First-principles data

Formula & Space group & Case & Functional & Remark & Change in defect formation energy at -2% biaxial strain in the (001) plane for charge state -1, with the Fermi level at the VBM [meV] \\
\hline
β-Ga2O3 & C2/m & Si on Ga's site next to interstitial O, in its lowest form at each charge & HSE06 & it may have changed its form; not checked against measurements & 160 \\